[RPBE on rescaled r²SCAN geometries] NiAl [Pm-3m], freestanding 1.46-nm-diameter nanowire oriented along the [110] direction, 58 atoms per repeat, as Al29Ni29 (remark: a slightly lower magnetic state may exist): density of states at the Fermi level = 0.581 states/(eV atom)